1. CaC4O4 (I41/amd), -0.8% uniaxial strain along [100]: HSE theoretical lowest direct band-gap energy E_dir 5.558 eV, strain energy 0.398 meV atom⁻¹, σ_uniaxial (tensile > 0) -0.918 GPa
2. GeSi6C (Amm2): GGA-PBEsol heat of formation 0.22 eV atom⁻¹
3. Ta2Ir5RuGe4 (I4/mmm): r2SCAN+SOC density of states N(E) averaged over approximately EF ± 0.4 eV 0.420 states/eV per atom
4. AgCuHgGeTe4 (I-4), +0.8% uniaxial strain along [110]: GGA-PBEsol strain energy 0.251 meV atom⁻¹, σ_uniaxial (tensile > 0) 0.373 GPa